HSE06 gives tetragonal CdGa₂SnAs₄ (I-42m) a calculated direct gap E_g,dir of 0.550 eV.